1. YSc2GaN4 (space group I4/mmm): PBE0 theoretical band gap 2.23 eV